Computed values

1. NbSe2Br2 in C2/m: r2SCAN+D4 net magnetic moment μ 0.0 μB per atom
2. HgCoSe2 in I-42d: r2SCAN net magnetic moment μ 0.0 μB per atom
3. Ba2 Cd1 Cu2 S4 in P-4m2: r2SCAN net magnetic moment μ 0.0 μB per atom
4. Gd2 In8 Ir1 in P4/mmm: r2SCAN net magnetic moment μ 0.0 μB per atom
5. I3 La1 in P6_3/m: r2SCAN net magnetic moment μ 0.0 μB per atom
6. CePtSi2 in Cmcm: r2SCAN net magnetic moment μ 0.0 μB per atom
7. Ba1 Na1 P1 in F-43m: r2SCAN+rVV10 net magnetic moment μ 0.0 μB per atom
8. Cl6 Mn1 Nb1 in C2/c: r2SCAN+U+rVV10 (remark: the magnetic order is undecided) net magnetic moment μ 0.5 μB per atom
9. ReB in P-6m2: PBE net magnetic moment μ 0.0 μB per atom
10. Na3 Po2 Se4 Y3 in R3m: r2SCAN+rVV10 net magnetic moment μ 0.0 μB per atom
11. Co1 Cr1 Cs1 F6 in C2/m: r2SCAN+U net magnetic moment μ 0.0 μB per atom
12. Au1 F6 Fe1 in Fm-3m: r2SCAN+U net magnetic moment μ 0.4 μB per atom
13. Cs1 Pb4 Pd3 Tl1 in Pmmm: r2SCAN net magnetic moment μ 0.0 μB per atom
14. Fe3 O10 Rb2 U2 in P1: PBEsol (remark: the magnetic order is undecided) net magnetic moment μ 0.2 μB per atom
15. ZrNF in R-3m: rev-vdW-DF2 net magnetic moment μ 0.0 μB per atom
16. N2 O1 S2 Zr3 in R-3m: r2SCAN+rVV10 net magnetic moment μ 0.0 μB per atom